At the r²SCAN level, La2Cu2O2TeS (space group P4mm, no. 99) shows a powder d of 2.31 pm/V, a largest d with pump and harmonic polarised alike of 4.22 pm/V and a Miller ratio of 0.009 pm/V.

At the r²SCAN+U level, Mn3WO6 (space group R3, no. 146) (remark: without LO-TO splitting) shows a highest zone-center phonon of 769 cm⁻¹.